At the DFT-HSE06 level, a germanium-for-aluminum substitution (7-fold site) in YPd$_{4}$Al$_{3}$ in R$\bar{3}$m (1 in every 12 substituted) shows a substitution energy E$_{sub}$ of 0.6 eV.

At the SevenNet-l3i5 (machine-learned potential) level, BaSn$_{2}$O$_{3}$ in Imma (remark: doubtful: it relaxed to a cell whose proportions differ from the given one's by over 8%) shows a lowest zone-center optical phonon frequency (negative if imaginary) of 47.45 cm^-1.